Calculated properties

| Formula | System | Theory | Remark | Electronic adsorption energy ΔE$_{ads}$, exothermic negative [eV] | Adsorption energy relative to ½ O$_{2}$ [eV] |
|---|---|---|---|---|---|
| atomic O adsorbed on bare α-quartz SiO2(0001), closed by siloxane bridges | coverage 0.70 per nm² | RPBE-D3//r2SCAN+rVV10 | not checked against measurements | -0.10 | 2.79 |